NOF₃ in Pa3̄, #205 (element: F) was studied in the Bethe-Salpeter equation for an X-ray absorption spectrum (on r2SCAN's bands), where its BSE absorption cross-section at the first F K-edge peak equals 4.45 Mb.

Within the Bethe-Salpeter equation for an X-ray absorption spectrum (on r2SCAN's bands), GaPO₃ClF in P3, #143 is found to have a BSE absorption cross-section at the first F K-edge peak of 1.54 Mb.

Within the Bethe-Salpeter equation for an X-ray absorption spectrum (on r2SCAN's bands), OF₂ in Aea2, #41 is found to have a BSE absorption cross-section at the first F K-edge peak of 5.35 Mb.

α-NF₃ was studied in the Bethe-Salpeter equation for an X-ray absorption spectrum (on r2SCAN's bands), where its BSE absorption cross-section at the first F K-edge peak equals 4.80 Mb.